Compound	Space group	Case	Functional	Remark	Result
Sc4CoCu3	P4/mmm	biaxially strained by -1.2% in the (001) plane	DFT (PBEsol)	doubtful	total magnetic moment per atom 0.04 μB/atom
K2CdGeO4	I-4	-	MACE-MPA-0 (machine-learned potential)	-	polycrystalline shear modulus in the Voigt-Reuss-Hill approximation 15.17 GPa; Young's modulus (Voigt–Reuss–Hill average) 41.09 GPa; elastic modulus C11 98.62 GPa; elastic modulus C12 28.08 GPa; elastic modulus C13 42.97 GPa; elastic modulus C33 42.09 GPa
RuPd2Si4	R-3m	with the lattice vectors of RuNi2Si4	hybrid DFT (HSE06)	-	computed band gap Eg 0.00 eV
Ti2MoCo6Al3	P4/mmm	-	DFT (PBEsol)	-	computed band gap Eg 0.00 eV